First-principles data

formula; symmetry; method; calculated minimum direct gap minus fundamental gap from GLLB-SC [eV]
RbBa2Nb3O10; Amm2; GLLB-SC; 0.80
CuLi5As2; Pmmn; GLLB-SC; 0.95
B20 RuSi; -; GLLB-SC; 0.14
PbSr2O4; Pbam; GLLB-SC; 0.22
Mg2CaAs2; P-3m1; GLLB-SC; 0.49
monoclinic GeP; -; GLLB-SC; 0.25
FeMg2H6; Fm-3m; GLLB-SC; 0.00